r2SCAN meta-GGA predicts that the Au8GeS6 (100) surface [Pna21] has an IP of 5.57 eV.
HSE06 hybrid DFT predicts that SbSe2 [C2/m] has a calculated minimum direct band gap of 1.63 eV, a crystal density of 5.21 g/cc and a decomposition energy ΔE_d (compound minus competing phases) of 6 meV per atom.
r2SCAN meta-GGA predicts that Ta2Cr2C3 [R-3m] (no spin) has a crystal density of 11.11 g/cc, an energy of cohesion of 6.82 eV/atom and an electronic density of states at the Fermi level N(E_F) of 0.481 per eV per atom.
r2SCAN meta-GGA gives the Th5Rh2 (201) surface [C2/c] a vacuum work function of 3.24 eV.